Simulation summary

| Compound | Space group | System | Method | Result |
|---|---|---|---|---|
| BBaNaO3 | C2/m, No. 12 | S incorporated on the O sublattice (site 1 of 2), sublattice concentration 1/24 | HSE06 | unit cell dimension a 9.681 Å; lattice parameter b 5.603 Å; length of lattice vector c 6.316 Å; avg. dopant–NN distance 1.861 Å; volumetric strain based on volume per atom 3.854 % |
| As2GaNi7 | I4/mmm, No. 139 | Al incorporated on the As sublattice, sublattice concentration 1/10 | r2SCAN | unit cell dimension a 3.644 Å; length of lattice vector c 18.54 Å; average of the 8 shortest interatomic distances from the doping site 2.369 Å; volumetric strain based on volume per atom -0.031 % |
| CoGaPdTi | F-43m, No. 216 | Ir incorporated on the Co sublattice, sublattice concentration 1/8 | r2SCAN | unit cell dimension a 6.070 Å; average of the 8 shortest interatomic distances from the doping site 2.659 Å; volumetric strain based on volume per atom 0.856 % |
| ordered Zr0.75Ti0.25Te2 | - | Cl incorporated on the Te sublattice (next to 1 Ti and 2 Zr) in a sheet, sublattice concentration 1/24 | r2SCAN | unit cell dimension a 7.917 Å; thickness between the outermost atoms 3.635 Å; average of the 3 shortest interatomic distances from the doping site 2.726 Å; change in the in-plane area per atom -0.699 % |